Task: estimate the PBEsol+DMFT result for La$_3$RuSn (#221).
Answer: largest lasting moment of a d shell in the paramagnet 0.055 μB, largest instantaneous moment of a d shell 1.436 μB and mass enhancement of the quasiparticles 1.012

Q: What does PBEsol+DMFT give for V2Sn (I4/mmm)?
A: The largest lasting moment of a d shell in the paramagnet is 0.216 μB, the largest instantaneous moment of a d shell is 1.931 μB and the mass enhancement of the quasiparticles is 1.357.

Q: What does PBEsol+DMFT give for Mn$_2$Fe$_3$Pd$_2$Ni$_3$ (#123)?
A: The largest lasting moment of a d shell in the paramagnet is 3.539 μB and the largest instantaneous moment of a d shell is 3.695 μB.

Task: estimate the PBEsol+DMFT result for MnAuLi (#107) (same cell size and shape as MnAuAg).
Answer: largest lasting moment of a d shell in the paramagnet 3.853 μB and largest instantaneous moment of a d shell 3.919 μB

Q: What does PBEsol+DMFT give for VFeCoAg (#47)?
A: The largest lasting moment of a d shell in the paramagnet is 0.988 μB, the largest instantaneous moment of a d shell is 2.045 μB and the mass enhancement of the quasiparticles is 2.148.

Q: What does PBEsol+DMFT give for MnZnGa$_4$O$_8$ (#216) ((111) plane strained biaxially by +2%, remaining dimensions unchanged)?
A: The largest lasting moment of a d shell in the paramagnet is 4.845 μB and the largest instantaneous moment of a d shell is 4.861 μB.

Task: estimate the PBEsol+DMFT result for Fe$_4$PtNi (#65) ((001) plane strained biaxially by +1.6%).
Answer: largest lasting moment of a d shell in the paramagnet 1.977 μB and largest instantaneous moment of a d shell 2.482 μB

Task: estimate the PBEsol+DMFT result for VTaS$_4$ (#18).
Answer: largest lasting moment of a d shell in the paramagnet 1.356 μB, largest instantaneous moment of a d shell 2.150 μB and mass enhancement of the quasiparticles 2.509

Q: What does PBEsol+DMFT give for CaAg$_2$CuF$_8$ (#82) (same cell size and shape as BaAg$_2$CuF$_8$)?
A: The largest lasting moment of a d shell in the paramagnet is 0.970 μB and the largest instantaneous moment of a d shell is 0.986 μB.

Task: estimate the PBEsol+DMFT result for Re$_5$Fe (#65).
Answer: largest lasting moment of a d shell in the paramagnet 0.815 μB, largest instantaneous moment of a d shell 1.962 μB and mass enhancement of the quasiparticles 1.394

Task: estimate the PBEsol+DMFT result for VPd4Au3 (Fmmm) (-3% biaxial strain in the (001) plane).
Answer: largest lasting moment of a d shell in the paramagnet 2.084 μB and largest instantaneous moment of a d shell 2.627 μB

Q: What does PBEsol+DMFT give for SrCaNb$_2$O$_6$ (#31) (uniaxially strained by +1.5% along [010])?
A: The largest lasting moment of a d shell in the paramagnet is 0.225 μB, the largest instantaneous moment of a d shell is 1.498 μB and the mass enhancement of the quasiparticles is 1.277.